Calculations on Fe<sub>4</sub>Pt<sub>5</sub> [I4/mmm] with r²SCAN (remark: the magnetic order is undecided) yield a maximum atomic magnetic moment μ<sub>max</sub> of 3.34 Bohr magnetons, a magnetic polarization J of 1.36 T and a magnitude of the spin polarisation P at the Fermi energy of 52 %.
Calculations on TaVO<sub>4</sub> [I4<sub>1</sub>md] (start: r²SCAN) with DFT (r²SCAN) yield a r2SCAN mean-field band gap underlying one-shot GW of 0.53 eV.